DFT results

crystal	symmetry	case	method	remark	E_f [eV per atom]	lab value
AsInSeSn	P3m1, No. 156	-	r2SCAN+rVV10	-	-0.35	-
AlGaRh4Si4	C2/m, No. 12	-	HSE06	-	-0.81	-
Si5C2Ge2Sn	R3m	-	HSE06	-	0.51	-
As2Mg2NaRb	P4mm, No. 99	-	PET-OMat-S (machine-learned potential)	-	-0.62	-
YMgB4	P6/mmm	1 + 1 superlattice	r2SCAN	-	-0.37	-
Zr2GaBi3	P-4m2	-	r2SCAN	-	-0.38	-
stannite CdCu2GeTe4	-	-	PBEsol	-	-0.13	-
BaGe2LaZn2	P-3m1, No. 164	-	rMS-RPBEl	-	-0.61	-
Rh6GaSn	Cmmm	-	HSE06	-	-0.44	-
Ga3InSb5V	R3m, No. 160	-	r2SCAN	-	-0.10	-
PbSnTe2	R-3m, No. 166	-	HSE06	-	-0.37	-
CsKSb2O4	C2	-	r2SCAN	-	-1.62	-
CoTe4Zn3	P-42m, No. 111	-	PET-OMat-S (machine-learned potential)	-	-0.29	-
Al3AsGaPSb2	Amm2, No. 38	-	PBEsol+D3(BJ)-ATM	-	-0.17	-
Hf3NbSn2	Amm2, No. 38	-	PBEsol	doubtful: it relaxed to a cell whose proportions differ from the given one's by over 8%	-0.30	-
AlTa	I41/amd, No. 141	-	HSE06	doubtful: it includes the strain energy of another functional's geometry	-0.26	AlTa (phase not stated): formation enthalpy -19.2 kcal/mol (298 K)
AuCu2Zn	I4/mmm, No. 139	-	r2SCAN	-	-0.12	-
Ge2S2Sc2Te3	R3m, No. 160	-	r2SCAN+rVV10	-	-0.95	-
Pt5Ru	C2/m, No. 12	-	PBEsol	-	0.01	-
CoIrNi2Si2	P4mm, No. 99	-	r2SCAN	-	-0.42	-
Ag3CuIn2	P1, No. 1	-	PET-OMat-S (machine-learned potential)	-	0.01	-
CaHfF6	Fm-3m	-	PET-MAD-S 1.6+D3(BJ) (machine-learned potential)	-	-4.15	-
MgZn2SSe2	I-4m2	-	PET-OMAD-S (machine-learned potential)	-	-0.88	-
Cr2Ir5Ru	I4/mmm, No. 139	-	r2SCAN	doubtful	-0.21	-
CoGa3La	I4mm, No. 107	-	PBEsol	-	-0.52	-
BiCa3I2MgP	Pm, No. 6	-	PBEsol	-	-1.21	-
B4MoV	P6/mmm, No. 191	-	RPA@r2SCAN	-	-0.49	-
HfLiRhSn	F-43m, No. 216	-	r2SCAN	-	-0.79	-
Ag2LaSi2	P4/mmm, No. 123	-	PET-OMAD-S (machine-learned potential)	-	-0.48	-
HfZrMg10	C2/m	-	MACE-MPA-0 (machine-learned potential)	-	0.08	-
Al4N3P	Cm	-	PBEsol	-	-0.97	-
CsRb3S2	P-4m2, No. 115	-	r2SCAN+D3(BJ)	doubtful: it includes the strain energy of another functional's geometry	-1.28	-